Crystal & Space group & Method & Remark & ΔE$_f$ [eV atom⁻¹] \\
\hline
SrMg2Te3 & P-3m1 & r2SCAN & - & -1.30 \\
FeTi2Si2 & C2/m & PBEsol & - & -0.79 \\
PbPo & F$\bar{4}$3m, #216 & PBEsol & - & 0.03 \\
C$_5$H$_8$Cl$_8$Nb$_2$O$_5$ & P2$_1$/c, #14 & rVV10 & - & -1.04 \\
Ca3Ag4In2 & C2/m & vdW-DF & doubtful: it includes the strain energy of another functional's geometry & -0.35 \\
Ti$_3$ScN$_4$ & P6$_3$/mmc, #194 & LDA & doubtful: it includes the strain energy of another functional's geometry & -2.20 \\
ordered Ba$_{0.75}$Sr$_{0.25}$O & Amm2, #38 & r2SCAN & - & -2.73 \\
AlGa$_4$InN$_6$ & Pmm2, #25 & LDA & doubtful: it includes the strain energy of another functional's geometry & -0.76 \\
In6AsSb5 & Pmm2 & LDA & - & -0.11 \\
CdGd$_3$Mg$_2$ & Cmmm, #65 & PET-OMat-S (machine-learned potential) & - & -0.20 \\
Pt4GeS4Se & R3m & N12 & - & 0.09 \\
Pt$_2$SnSSe$_5$ & P3m1, #156 & r²SCAN+D3(BJ) & - & -0.44 \\
VSe2 & P63mc & rev-vdW-DF2 & - & -0.72 \\
D022 VPd3 & I4/mmm & r2SCAN & not the ground state & -0.27 \\
CdNi$_2$Sc$_3$ & P4/mmm, #123 & r2SCAN & - & -0.44 \\
CSe$_2$ & Pa$\bar{3}$, #205 & SOGGA11 & doubtful: it includes the strain energy of another functional's geometry & 1.75 \\